formula & symmetry & system & functional & remark & surface energy [J m-2] \\
\hline
hexagonal WSi2 & P6422 & (11-20) surface, 10.0 Å film & DFT (LDA) & doubtful: it includes the strain energy of another functional's geometry & 2.39 \\